At the CHGNet 0.3.0 (machine-learned potential) level, ordered PdSi₀.₂₅Ge₀.₇₅ in P2₁/m shows an average volume per atom of 16.2 Å³ per atom.